Computed values

Calculations on CNSi2Zr4 in P-3m1 (biaxially strained by -0.75% in the (0001) plane) with DFT (LDA) yield a computed VBM–CBM gap of 0.00 eV.
Calculations on ordered KNaS0.5Se0.5 in P4mm with Hartree-Fock yield a computed VBM–CBM gap of 8.67 eV.
With hybrid DFT (HSE06), we obtain for Pb6CdSTe6 in R3m (+1.5% biaxial strain in the (0001) plane, other dimensions held) a computed VBM–CBM gap of 1.07 eV.
With hybrid DFT (HSE06), we obtain for AgCu7 in Fm-3m a computed VBM–CBM gap of 0.00 eV.
With hybrid DFT (HSE06), we obtain for At3CaNa in P6_3/mmc (at 2 GPa) a computed VBM–CBM gap of 2.34 eV.
Calculations on MgRhCuGa in Pmmm with HISS (remark: doubtful: it relaxed to a cell whose proportions differ from the given one's by over 8%) yield a computed VBM–CBM gap of 0.00 eV.
Calculations on Na4Br3I in Pm-3m with hybrid DFT (HSE06) yield a computed VBM–CBM gap of 5.09 eV.
Calculations on HfS6Zr2 in C2/m with DD-r²SCANH yield a computed VBM–CBM gap of 1.90 eV.
With DFT (LDA), we obtain for CuGeSbTe in R3m ([0001], [11-20] shear strain component = +2.4%) a computed VBM–CBM gap of 0.00 eV.
With vdW-DF3-opt1, we obtain for ordered Mg0.5Cd0.25Zn0.25Te0.75Se0.25 in Pmm2 a computed VBM–CBM gap of 1.04 eV.
Calculations on TaNb7 in P4/mmm with hybrid DFT (HSE06) yield a computed VBM–CBM gap of 0.00 eV.
With PBEsol+DMFT, we obtain for Ti6CdCu2 in Fmmm a computed VBM–CBM gap of 0.00 eV.